Simulation summary

1. quartz-type BPO4 (P3_121, #152): r²SCAN Cv (T = 50 K) 6.0 J/(mol K)
2. Ti3VC4 (Cmmm, #65): r²SCAN Cv (T = 50 K) 5.6 J/(mol K)
3. Mn3VO8 (Cmc2_1, #36): r²SCAN+U Cv (T = 50 K) 12 J/(mol K)